DFT-r2SCAN predicts that Sb at the Σ7 (321)[-111] symmetric tilt grain boundary in bcc Mo (one solute atom per 0.93 nm²) (remark: only its sign was checked against measurements) has a change in Griffith work of interfacial separation per solute atom (Rice-Wang, negative if embrittling), solute kept at the site where cleavage finds it of -1.47 eV and a ΔW_sep (solute at its as-cleaved surface site) of -0.25 J m-2.

RPBE predicts that Al at the Rh(111)/TiN(001) coincidence interface (one solute atom per 1.00 nm², matched at 16:11 surface cells, rotated by 4.3°, TiN strained by 2.4% and -0.8%) (remark: the same calculation in r2SCAN missed its lab check; an idealized interface, with no sites tried inside the TiN) has a ΔW_sep per solute atom (Rice-Wang), solute on the Rh fracture surface, negative for embrittlement of -0.06 eV.

RPBE+D4 predicts that interfacial Ru in the Rh(111)/two-layer graphene coincidence supercell (one solute atom per 0.81 nm², matched at 13:16 surface cells, rotated by 13.9°, graphene strained by -1.6% and -1.6%) (remark: the same calculation in r2SCAN missed its lab check; an idealized interface, with no sites tried inside the graphene; its dispersion energy is unsure; its electronic state is unsure) has a ΔW_sep per solute atom (Rice-Wang), solute on the Rh fracture surface, negative for embrittlement of 0.02 eV.

DFT-r2SCAN gives Al substituted for Si at the Ta-terminated WC-type TaN(0001) // Pnma NiSi(010) coincidence interface (one solute atom per 1.42 nm², matched at 5:19 surface cells, rotated by 7.4°, TaN strained by 3.5% and -3%) (remark: this method missed its lab check; an idealized interface, with no sites tried inside the TaN; the host has moments that may be an artifact; the conductor would break within itself first) a free-surface minus interface segregation energy per solute atom (Rice-Wang, negative = embrittling), with the solute on the NiSi fracture surface of -0.40 eV and a solute-induced change in the work of separation per unit area, with the solute left on the NiSi fracture surface of -0.05 J m-2.

DFT-PBEsol gives Ta at a Sc site of the [1-10] Σ3 (112) symmetric tilt grain boundary in ordered L1_2 Al3Sc (one solute atom per 1.64 nm²) (remark: not checked against measurements; the cut leaves faces that lie above the crystal's plain ones) a change in Griffith work of interfacial separation per solute atom (Rice-Wang, negative if embrittling), solute kept at the site where cleavage finds it of 1.07 eV.

RPBE gives Ti replacing Si at the (111) twin boundary in NiSi with the MnP structure (one solute atom per 1.14 nm²) (remark: not checked against measurements; the cut leaves faces that lie above the crystal's plain ones) a change in Griffith work of interfacial separation per solute atom (Rice-Wang, negative if embrittling), solute kept at the site where cleavage finds it of -0.23 eV.

RPBE predicts that Ga at the Σ13 (320)[001] STGB in fcc Cu (one solute atom per 0.69 nm²) (remark: only its sign in r2SCAN was checked against measurements) has a change in Griffith work of interfacial separation per solute atom (Rice-Wang, negative if embrittling), solute kept at the site where cleavage finds it of -0.18 eV.

RPBE gives Fe at the coincidence interface of Mo(110) with Ti-terminated TiN(111) (one solute atom per 0.98 nm², matched at 14:13 surface cells, rotated by 0.8°, TiN strained by 0.2% and -2.7%) (remark: the same calculation in r2SCAN missed its lab check; an idealized interface, with no sites tried inside the TiN) a ΔW_sep per solute atom (Rice-Wang), solute on the Mo fracture surface, negative for embrittlement of -0.24 eV.

DFT-PBEsol gives Ru at the coherent interface of Rh(111) with Ru(0001) (one solute atom per 0.75 nm², matched at 1:1 surface cells, rotated by 0°, Ru strained by -0.6% and -0.6%) (remark: the same calculation in r2SCAN missed its lab check; an idealized interface, with no sites tried inside the Ru; the conductor would break within itself first) a ΔW_sep per solute atom (Rice-Wang), solute on the Rh fracture surface, negative for embrittlement of -0.11 eV.

DFT-PBEsol predicts that Nb at the Σ5 (210)[001] symmetric tilt grain boundary in fcc Rh (one solute atom per 0.81 nm²) (remark: only its sign in r2SCAN was checked against measurements) has a Rice-Wang strengthening energy per solute atom (positive = strengthening, negative = embrittling), solute in its most stable site on either fracture surface of -0.12 eV.

DFT-PBEsol predicts that the Sn-decorated Mo(110)–bcc Ta(110) coincidence interface (one solute atom per 0.63 nm², matched at 9:8 surface cells, rotated by 19.5°, Ta strained by 1.1% and 1.1%) (remark: the same calculation in r2SCAN missed its lab check; an idealized interface, with no sites tried inside the Ta; an atom of the conductor has entered the other material) has a ΔW_sep per solute atom (Rice-Wang), solute on the Ta fracture surface, negative for embrittlement of -2.51 eV.

RPBE+D4 gives interfacial C in the Ru(0001)/two-layer graphene coincidence supercell (one solute atom per 0.82 nm², matched at 13:16 surface cells, rotated by 13.9°, graphene strained by -1% and -1%) (remark: the same calculation in r2SCAN missed its lab check; an idealized interface, with no sites tried inside the graphene; its dispersion energy is unsure; its electronic state is unsure) a Rice-Wang work-of-separation change ΔW_sep per segregated atom ending up on the exposed graphene (positive if strengthening) of 5.41 eV.

DFT-r2SCAN gives F at the Ir/β-Si3N4 coincidence phase boundary, (111) plane of Ir against (0001) plane of β-Si3N4 (one solute atom per 1.60 nm², matched at 25:3 surface cells, rotated by 30°, Si3N4 strained by 3.2% and 3.2%) (remark: this method missed its lab check; an idealized interface, with no sites tried inside the Si3N4; the fracture surfaces are metastable; may not be fully relaxed; includes a transfer of charge that parted faces wouldn't have) a free-surface minus interface segregation energy per solute atom (Rice-Wang, negative = embrittling), with the solute on the Si3N4 fracture surface of -1.86 eV and a solute-induced change in the work of separation per unit area, with the solute left on the Si3N4 fracture surface of -0.19 J m-2.

rev-vdW-DF2 gives Mg-for-Co substitution at the Si-terminated CoSi2(111) ∥ 2L graphene CSL interface (one solute atom per 1.10 nm², matched at 3:7 surface cells, rotated by 10.9°, graphene strained by 0.1% and 0.1%) (remark: the same calculation in r2SCAN missed its lab check; an idealized interface, with no sites tried inside the graphene) a free-surface minus interface segregation energy per solute atom (Rice-Wang, negative = embrittling), with the solute on the CoSi2 fracture surface of 0.18 eV.

RPBE gives Ti substituting for Ru at the coincidence interface of RuAl(110) with Si-terminated 3C-SiC(111) (one solute atom per 1.64 nm², matched at 13:20 surface cells, rotated by 16.1°, SiC strained by 0.8% and -1.3%) (remark: the same calculation in r2SCAN missed its lab check; an idealized interface, with no sites tried inside the SiC; includes a transfer of charge that parted faces wouldn't have) a free-surface minus interface segregation energy per solute atom (Rice-Wang, negative = embrittling), with the solute on the SiC fracture surface of 0.66 eV.

DFT-PBEsol gives substitutional Ru on a Ti site at the C54 TiSi2(001)/Ta-terminated WC-type TaN(0001) coincidence interface (one solute atom per 1.38 nm², matched at 7:19 surface cells, rotated by 4.2°, TaN strained by -1.2% and -1.8%, with a the shortest axis and c the longest) (remark: the same calculation in r2SCAN missed its lab check; an idealized interface, with no sites tried inside the TaN; the conductor would break within itself first) a free-surface minus interface segregation energy per solute atom (Rice-Wang, negative = embrittling), with the solute on the TaN fracture surface of 1.70 eV.

RPBE predicts that interstitial B at the C54-TiSi2(001)/N-terminated TiN(111) coincidence interface (one solute atom per 1.38 nm², matched at 7:19 surface cells, rotated by 4.2°, TiN strained by -3.1% and -3.6%, with a the shortest axis and c the longest) (remark: the same calculation in r2SCAN missed its lab check; an idealized interface, with no sites tried inside the TiN; may depend strongly on the coverage; the host has moments that may be an artifact; the conductor would break within itself first; the fracture surfaces are metastable) has a free-surface minus interface segregation energy per solute atom (Rice-Wang, negative = embrittling), with the solute on the TiSi2 fracture surface of -0.18 eV.

DFT-PBEsol predicts that substitutional Cu on an Si site at the coincidence interface between tetragonal MoSi2(110) and Si-terminated cubic 3C-SiC(111) (one solute atom per 0.71 nm², matched at 4:9 surface cells, rotated by 0.1°, SiC strained by -2% and -2.3%) (remark: the same calculation in r2SCAN missed its lab check; an idealized interface, with no sites tried inside the SiC; includes a transfer of charge that parted faces wouldn't have) has a free-surface minus interface segregation energy per solute atom (Rice-Wang, negative = embrittling), with the solute on the SiC fracture surface of 0.36 eV.

DFT-PBEsol predicts that Sb occupying Si sites at the coincidence-lattice interface of tetragonal MoSi2(110) against N-terminated TiN(111) (one solute atom per 0.71 nm², matched at 4:9 surface cells, rotated by 0.1°, TiN strained by 0.9% and 0.6%) (remark: the same calculation in r2SCAN missed its lab check; an idealized interface, with no sites tried inside the TiN; the fracture surfaces are metastable) has a free-surface minus interface segregation energy per solute atom (Rice-Wang, negative = embrittling), with the solute on the MoSi2 fracture surface of -1.36 eV.

RPBE gives substitutional Cu on an Si site at the coincidence interface between tetragonal WSi2(110) and Si-terminated cubic 3C-SiC(111) (one solute atom per 0.71 nm², matched at 4:9 surface cells, rotated by 0.2°, SiC strained by -1.7% and -2.5%) (remark: the same calculation in r2SCAN missed its lab check; an idealized interface, with no sites tried inside the SiC) a free-surface minus interface segregation energy per solute atom (Rice-Wang, negative = embrittling), with the solute on the WSi2 fracture surface of -0.69 eV.

RPBE gives Mo substituting for Si at the (131) twin boundary in C54 TiSi2 (one solute atom per 0.73 nm², with a the shortest axis and c the longest) (remark: not checked against measurements) a change in Griffith work of interfacial separation per solute atom (Rice-Wang, negative if embrittling), solute kept at the site where cleavage finds it of 0.25 eV.

RPBE predicts that Nb at the Σ13 (31-40)[0001] symmetric tilt grain boundary in hcp Ru (one solute atom per 0.83 nm²) (remark: only its sign in r2SCAN was checked against measurements; the host has moments that may be an artifact) has a Rice-Wang strengthening energy per solute atom (positive = strengthening, negative = embrittling), solute in its most stable site on either fracture surface of 0.25 eV.

DFT-PBEsol gives Co at the Σ9 (221)[1-10] symmetric tilt grain boundary in fcc Ir (one solute atom per 0.89 nm²) (remark: only its sign in r2SCAN was checked against measurements) a Rice-Wang strengthening energy per solute atom (positive = strengthening, negative = embrittling), solute in its most stable site on either fracture surface of -0.22 eV.

RPBE predicts that interstitial H at the coincidence interface of B20 CoSi(001) with O-terminated α-quartz SiO2(0001) (one solute atom per 1.54 nm², matched at 8:7 surface cells, rotated by 0°, SiO2 strained by 2.9% and 1.8%) (remark: the same calculation in r2SCAN missed its lab check; an idealized interface, with no sites tried inside the SiO2; the partner has distorted; the host has moments that may be an artifact; the interface was relaxed in a higher electronic state; the conductor would break within itself first; the fracture surfaces are metastable; the bare oxygen-rich face may have a lower form) has a free-surface minus interface segregation energy per solute atom (Rice-Wang, negative = embrittling), with the solute on the CoSi fracture surface of -0.41 eV.

DFT-PBEsol predicts that interfacial P replacing Sc in the CSL-matched Al3Sc/3C-SiC (111)/(111) interface with Si-terminated 3C-SiC (one solute atom per 1.16 nm², matched at 4:13 surface cells, rotated by 13.9°, SiC strained by 4.1% and 4.1%) (remark: the same calculation in r2SCAN missed its lab check; an idealized interface, with no sites tried inside the SiC; the conductor would break within itself first) has a free-surface minus interface segregation energy per solute atom (Rice-Wang, negative = embrittling), with the solute on the Al3Sc fracture surface of 0.92 eV.

DFT-r2SCAN predicts that interstitial H at the Al-terminated θ-CuAl2(001)/N-terminated WC-type TaN(0001) coincidence interface (one solute atom per 1.08 nm², matched at 3:15 surface cells, rotated by 15°, TaN strained by 0.1% and -3.7%) (remark: this method missed its lab check; an idealized interface, with no sites tried inside the TaN; the fracture surfaces are metastable; the conductor would break within itself first) has a free-surface minus interface segregation energy per solute atom (Rice-Wang, negative = embrittling), with the solute on the TaN fracture surface of -1.10 eV and a solute-induced change in the work of separation per unit area, with the solute left on the TaN fracture surface of -0.16 J m-2.

DFT-PBEsol gives Mg at the Ru(0001)/bcc Ta(110) coincidence interface (one solute atom per 0.76 nm², matched at 6:5 surface cells, rotated by 19.5°, Ta strained by 0.2% and -1.8%) (remark: the same calculation in r2SCAN missed its lab check; an idealized interface, with no sites tried inside the Ta; the conductor would break within itself first) a ΔW_sep per solute atom (Rice-Wang), solute on the Ta fracture surface, negative for embrittlement of -0.98 eV.

DFT-r2SCAN gives substitutional Cu on the Co sublattice at the Σ9 (221)[1-10] symmetric tilt boundary of CaF2-type CoSi2 (one solute atom per 1.27 nm²) (remark: not checked against measurements) a Rice-Wang strengthening energy per solute atom (positive = strengthening, negative = embrittling), solute in its most stable site on either fracture surface of -0.66 eV, a work of separation with solute minus that without, per area (solute at the most stable site of either fracture surface) of -0.08 J m-2 and a free-surface segregation energy ΔE_seg^FS in CoSi2, relative to the solute on a substitutional bulk site, for the most stable site on either fracture surface (negative = segregation favored) of -0.71 eV.

RPBE gives the Al_Si substitutional defect at the coherent heterointerface of C54 TiSi2(001) and α-quartz SiO2(0001) (O-terminated) (one solute atom per 0.59 nm², matched at 1:1 surface cells, rotated by 0.1°, SiO2 strained by -2.9% and -3.4%, with a the shortest axis and c the longest) (remark: the same calculation in r2SCAN missed its lab check; an idealized interface, with no sites tried inside the SiO2; the conductor would break within itself first; the fracture surfaces are metastable; the bare oxygen-rich face may have a lower form) a free-surface minus interface segregation energy per solute atom (Rice-Wang, negative = embrittling), with the solute on the TiSi2 fracture surface of 1.00 eV.

RPBE gives germanium at the coincidence interface joining Ru(0001) to β-Si3N4(0001) (one solute atom per 1.58 nm², matched at 25:3 surface cells, rotated by 30°, Si3N4 strained by 2.6% and 2.6%) (remark: the same calculation in r2SCAN missed its lab check; an idealized interface, with no sites tried inside the Si3N4; the fracture surfaces are metastable; includes a transfer of charge that parted faces wouldn't have) a free-surface minus interface segregation energy per solute atom (Rice-Wang, negative = embrittling), with the solute on the Si3N4 fracture surface of 0.95 eV.

RPBE predicts that tin at the coincidence-lattice interface between the (110) face of Mo and the (0001) face of Ru (one solute atom per 1.05 nm², matched at 15:16 surface cells, rotated by 24.7°, Ru strained by 3% and 0.9%) (remark: the same calculation in r2SCAN missed its lab check; an idealized interface, with no sites tried inside the Ru) has a ΔW_sep per solute atom (Rice-Wang), solute on the Ru fracture surface, negative for embrittlement of -1.46 eV.

DFT-PBEsol predicts that Pt at the Cu(111)/TiN(111) coincidence interface with Ti-terminated TiN (one solute atom per 0.66 nm², matched at 4:3 surface cells, rotated by 30°, TiN strained by -2.4% and -2.4%) (remark: the same calculation in r2SCAN missed its lab check; an idealized interface, with no sites tried inside the TiN; the conductor would break within itself first) has a ΔW_sep per solute atom (Rice-Wang), solute on the Cu fracture surface, negative for embrittlement of 0.37 eV.